Simulation summary

We ran DFT-r2SCAN on Zr2Fe3Si4 (space group Cmce) and found that its electrons per atom (filled shells, Zr 4d) is 3.3, its band centre from the Fermi level (filled shells, Zr 4d) is -2.73 eV, its electrons per atom (filled shells, Fe 3d) is 6.9, its band centre from the Fermi level (filled shells, Fe 3d) is -2.35 eV, its electrons per atom (filled shells, Si 3p) is 2.9 and its band centre from the Fermi level (filled shells, Si 3p) is -4.05 eV.
When C18H15Cl2N3O2 (space group P-1, No. 2) is calculated with DFT-HSE06, the calculated least direct gap is 4.15 eV and the calculated band gap with spin-orbit coupling is 4.11 eV.
We ran DFT-r2SCAN on MnNi9Sb2 (manganese nickel antimonide) (space group P4/mmm, No. 123) and found that its states at the Fermi level is 0.49 per eV per atom.
When Pd5Pt2Cu intermetallic (space group I4/mmm, No. 139) is calculated with DFT-r2SCAN, the formation energy is -0.04 eV per atom.
When Al5Se8 (aluminum selenide) (space group F-43m, No. 216) is calculated with DFT-r2SCAN, the interband ε2 (0.5 eV) is 14, the interband ε2 (0.75 eV) is 4.1, the interband ε2 (1 eV) is 3.6, the interband ε2 (1.25 eV) is 2.3, the interband ε2 (1.5 eV) is 0.68 and the interband ε2 (2 eV) is 0.10.
We ran r2SCAN+rVV10 on In3I2Cl (space group I4/mmm) and found that its band centre from the valence band top (filled shells, Cl 3p) is -3.80 eV.
When Na3OBr (space group Pm-3m) is calculated with DFT-r2SCAN, the nearest neighbours (Na–O) is 2.27 Å and the nearest neighbours (Na–Br) is 3.21 Å.
We ran DFT-r2SCAN on Hf2TiFe2Pd2As4 (space group Pm) and found that its states at Fermi level with spin-orbit coupling is 0.18 per eV per atom.